Computed values

formula & symmetry & functional & remark & E$_{form}$ [eV/atom] \\
\hline
SrMg$_{3}$Ge$_{2}$ & #224 & OFR2 & - & -0.2 \\
HfSe$_{5}$ & #63 & rVV10 & - & -0.6 \\
MgHg$_{2}$SeTe$_{2}$ & #156 & LDA & - & -0.4 \\
TaMo$_{5}$Ir$_{2}$ & #115 & r2SCAN & - & -0.2 \\
Zr6BSi2 & P-62m & HSE06 & doubtful: it includes the strain energy of another functional's geometry & -0.7 \\
Ca8SnGeP2 & I4/mmm & WC & doubtful: it includes the strain energy of another functional's geometry & -0.8 \\
CsRbSe & #216 & HSE06 & - & -1.2 \\
MgInP & #156 & HSE06 & doubtful: it includes the strain energy of another functional's geometry & -0.3 \\